Formula	Symmetry	Theory	Remark	Energy of mixing from Ca3Mg2Al and Ca3Cd2Al in the P4/mmm structure [meV/atom]
Ca3MgCdAl	I4/mmm	LDA (VWN)	doubtful: it includes the strain energy of another functional's geometry	2.411